Computed values

Within r2SCAN, an O vacancy near the SiO$_2$/GaN interface, polar faces of GaN (Ga-face (0001) GaN/a-SiO$_2$ interface 1, site 2.5 Å into the SiO$_2$, bonded to 2 Si) (remark: one site in one model; a metastable level in HSE06; the same calculation in HSE06 missed its lab check) is found to have a trap energy E$_T$ − E$_V$ for the +1/0 transition, with respect to the GaN valence band of 0.35 eV.
Within r2SCAN, an N dangling bond (backed by three Ga) near the interface of Al$_2$O$_3$ on GaN(0001) (1.2 Å into the GaN from its (000-1) nitrogen-face interface with Al$_2$O$_3$ (interface 2)) (remark: one site in one model; the same calculation in HSE06 failed its lab check on Si and SiC) is found to have a trap energy E$_T$ − E$_V$ for the 0/-1 transition, with respect to the GaN valence band of 0.75 eV.